DFT results

compound, system, method, remark, result
pristine (100) surface of TiN, "reaction Hf(OiPr)4 → Hf(OiPr)3* + OiPr* (Hf(OiPr)4 = tetraisopropoxohafnium), 1.78 nm² cell", r2SCAN+rVV10, -, Bader charge of the reacting Ti atom at the transition state 1.75 e; Bader charge of the reacting N atom at the transition state -1.87 e; Bader charge of the reacting Hf atom at the transition state 2.27 e; Bader charge of the reacting O atom at the transition state -1.22 e
(110)-oriented rutile TiO2 with a bare surface, "ligand transfer O* + CCl4 → O-CCl3* + Cl*, which hands Cl to a top Ti atom (originally bonded to 5 O), 1.15 nm² cell", r2SCAN+rVV10, sensitive to the slab's thickness; the saddle may be that of another motion, Bader charge of the reacting Ti atom at the transition state 2.34 e; Bader charge of the reacting O atom at the transition state -1.10 e; Bader charge of the reacting C atom at the transition state 0.51 e; Bader charge of the reacting Cl atom at the transition state -0.63 e